Computed values

We ran TM on Ge-site P (site 2 of 2) in GeNO₂ (Pm, no. 6) (1 out of 8) (remark: doubtful: the moment doesn't fit the electron count, so bands are partly filled on this k-mesh) and found that its net spin moment of the cell is 0.556 μB and its largest spin moment on one atom is 0.053 μB.

We ran r2SCAN on O-site F (site 1 of 7) in PbFe₂P₄O₁₄ (P-1, no. 2) (1 out of 28) (remark: not the ground state) and found that its net spin moment of the cell is 19 μB and its largest spin moment on one atom is 4.114 μB.

When Te-site Bi in VPt₂Se₄Te₂ (C2/m, no. 12) (1 out of 6) is calculated with HSEsol, the net spin moment of the cell is 4.811 μB and the largest spin moment on one atom is 1.893 μB.

We ran PBEsol on a neutral K vacancy (13-fold site) in K₅AgO₂Cl₂ (Cmmm, no. 65) (cell size N_atoms = 30) and found that its net spin moment of the cell is 1 μB and its largest spin moment on one atom is 0.139 μB.

When Hg substituting for Li in ilmenite-type LiNbO3 (R-3) (1 in 8) is calculated with PBEsol, the net spin moment of the cell is 0.971 μB and the largest spin moment on one atom is 0.182 μB.

When Sb substituting for Mg in Mg2CdZn2Te5 (I-4m2) (1 in 6) is calculated with HSE06, the net spin moment of the cell is 1 μB and the largest spin moment on one atom is 0.429 μB.

When Rh-site Cd in CuRhSnSe₄ (Imma, no. 74) (1 out of 4) is calculated with TPSSh (remark: doubtful), the net spin moment of the cell is 0.478 μB and the largest spin moment on one atom is 0.042 μB.

We ran MS2 on Sn substituting for Al in zinc-blende AlAs (F-43m) (25% Sn) (remark: doubtful) and found that its net spin moment of the cell is 0.000 μB and its largest spin moment on one atom is 0.000 μB.

We ran MS0 on Sn-site Ca (site 2 of 2) in SnS₂ (R-3m, no. 166) (1 out of 12) and found that its net spin moment of the cell is 2.001 μB.

We ran optPBE-vdW on Ge-site Si (4-fold site) in CeIrGe₃ (I4mm, no. 107) (1 out of 15) and found that its net spin moment of the cell is 3.363 μB and its largest spin moment on one atom is 0.663 μB.

We ran PBEsol+SOC on Cu substituting for Mg in MgZrN2 (Pnma) (1 in 8) and found that its net spin moment of the cell is 0.998 μB, its largest spin moment on one atom is 0.389 μB and its largest orbital moment on one atom, in size is 0.005 μB.

We ran SOGGA on a neutral Cs vacancy in Cs₂UBr₆ (Fm-3m, no. 225) (cell size N_atoms = 36) and found that its net spin moment of the cell is 6.998 μB and its largest spin moment on one atom is 1.858 μB.

When a neutral As vacancy (4-fold site) in NaBe₄As₃ (R-3m, no. 166) (cell size N_atoms = 32) is calculated with B1WC (remark: doubtful), the net spin moment of the cell is 0.500 μB and the largest spin moment on one atom is 0.064 μB.

We ran r2SCAN on ScAg₃As₂O₇N (Cm, no. 8) (dopants on nearby sites) and found that its net spin moment of the cell is 2 μB and its largest spin moment on one atom is 0.834 μB.

When a neutral Fe vacancy in Ba₂FeTaO₆ (Fm-3m, no. 225) (cell size N_atoms = 40) is calculated with r2SCAN (remark: not the ground state), the net spin moment of the cell is 14.07 μB and the largest spin moment on one atom is 3.754 μB.

When a neutral Gd interstitial in Gd2Cl3 (C2/m) (30-atom cell) is calculated with MGGAC, the net spin moment of the cell is 94 μB and the largest spin moment on one atom is 7.247 μB.

We ran PBEsol+D3(BJ) on a neutral Si vacancy in rutile-type SiO₂ (cell size N_atoms = 24) (remark: doubtful: the moment doesn't fit the electron count, so bands are partly filled on this k-mesh) and found that its net spin moment of the cell is 3.108 μB and its largest spin moment on one atom is 0.450 μB.

When a neutral Ba vacancy (site 1 of 2) in Ba₃Sc₂WO₉ (P-3m1, no. 164) (cell size N_atoms = 30) is calculated with PBEsol+SOC (remark: doubtful: the moment doesn't fit the electron count, so bands are partly filled on this k-mesh), the net spin moment of the cell is 1.294 μB, the largest spin moment on one atom is 0.317 μB and the largest orbital moment on one atom, in size is 0.004 μB.

When S-site As (site 1 of 3) in HfSnS₃Se (P-1, no. 2) (1 out of 12) is calculated with rVV10 (remark: doubtful: the moment doesn't fit the electron count, so bands are partly filled on this k-mesh), the net spin moment of the cell is 0.764 μB and the largest spin moment on one atom is 0.239 μB.

When Ge-site Cu in GeF₂ (P2₁2₁2₁, no. 19) (1 out of 8) is calculated with r²SCAN+rVV10, the net spin moment of the cell is 1 μB and the largest spin moment on one atom is 0.728 μB.

We ran r²SCAN+rVV10 on Sn-site In (site 2 of 3) in ordered Sn₀.₃Ge₀.₁Si₀.₆ (R3m, no. 160) (1 out of 12) (remark: doubtful: the moment doesn't fit the electron count, so bands are partly filled on this k-mesh) and found that its net spin moment of the cell is 0.556 μB and its largest spin moment on one atom is 0.039 μB.

We ran HSE06 on Cr-site Nb in CrIr₃ (Pm-3m, no. 221) (1 out of 8) (remark: doubtful) and found that its net spin moment of the cell is 11.13 μB.

We ran PBEsol on Pb substituting for Sb in InSbO3 (R3m) (1 in 7) and found that its net spin moment of the cell is 1 μB and its largest spin moment on one atom is 0.128 μB.

We ran r2SCAN on Cu substituting for Zn in ZnSiO3 (Ibam) (1 in 8) and found that its net spin moment of the cell is 1 μB and its largest spin moment on one atom is 0.722 μB.